Simulation summary

r2SCAN+SOC gives Pd substituting for Au in AuAg2 (space group Fddd) (1 in 8) (remark: doubtful: it includes the strain energy of another functional's geometry) a substitution energy of -0.09 eV. SOGGA predicts that C₂CuNZr₄ (space group R3̄m) has a DOS within ~0.2 eV of E_F of 0.610 states/eV per atom.